PtCu$_{2}$Au$_{3}$ in C2/m / r²SCAN / nearest neighbours (Pt–Cu) 2.57 Å / nearest neighbours (Cu–Au) 2.69 Å
N-melilite (Y$_{2}$Si$_{3}$O$_{3}$N$_{4}$) / r²SCAN / bulk modulus 171 GPa
Y$_{2}$RuAg$_{2}$ in I4/mmm / r²SCAN / field gradient Vzz (Ag) -0.85 ×10²¹ V/m² / field gradient's asymmetry (Ag) 0.00
La$_{2}$Ir$_{3}$AuGe$_{4}$ in P$\bar{4}$m2 / r²SCAN / nearest neighbours (Ir–Ge) 2.44 Å / nearest neighbours (Au–Ge) 2.59 Å / nearest neighbours (La–Ge) 3.26 Å
YMn2P2 in I4/mmm / r2SCAN + spin-orbit coupling / magnetic anisotropy constant 0.50 MJ/m³ / magnetic anisotropy energy 0.13 meV per magnetic atom
zircon-type ZrSiO$_{4}$ / r²SCAN / mean Bader basin volume (Zr) 9.6 Å³ / mean Bader basin volume (Si) 2.8 Å³ / mean Bader basin volume (O) 13.3 Å³
MgRhPt$_{2}$B in P4/mmm / r²SCAN / mean Bader charge (Mg) 1.65 e / mean Bader charge (Rh) -0.38 e / mean Bader charge (Pt) -0.74 e / mean Bader charge (B) 0.21 e
Sr3Ni6As2P4 in Immm / r²SCAN / resistivity times mean free path along worst axis 25.8 ×10⁻¹⁶ Ω m²